1. unsupported 3-cation-layer (111) slab cleaved from ferroelectric o-Hf0.5Zr0.5O2 (Pca21), polar direction c, Hf/Zr/Hf/Zr plane sequence, each surface loses 4 O per 45 Å² cell and gains 2 F per O lost: LDA on r2SCAN+rVV10 geometries (remark: not checked against measurements; includes the effect of the field from its faces' net charge; it may have no barrier to the lower form; only metastable) relative energy (references: monoclinic P21/c bulk, free HF and free H2O, 0 K) -430.0 meV per cation